Simulation summary

r2SCAN run on ScInGe (Cmcm) finished: lightness (L*) = 80, a* = -1, b* value = -1, chroma in the CIE L*a*b* colour space = 2
r2SCAN run on Y₂PdZn₇ intermetallic (P4̄m2) finished: lightness (L*) = 84, a* = 1, b* value = 24, chroma in the CIE L*a*b* colour space = 24
r²SCAN+rVV10 run on PmTbIn2Te4 (P2/m) finished: lightness (L*) = 70, a* = 0.00, b* value = -9, chroma in the CIE L*a*b* colour space = 9
r2SCAN run on Sr₂Cu₄InGe₃ (strontium copper indium germanide) (P4̄m2) finished: lightness (L*) = 79, a* = 0.00, b* value = 24, chroma in the CIE L*a*b* colour space = 24